* CaFeTeO6 (C2): r²SCAN+U (remark: the magnetic order is undecided) net spin moment 0.4 μB/atom
* Nb3SBr4Cl3 (P3m1), carriers: electrons: a thermal average over PBEsol's bands (fitted to HSE06's, with spin-orbit coupling) electron conductivity mass m*_c from the HSE06 band structure 3.544 m_0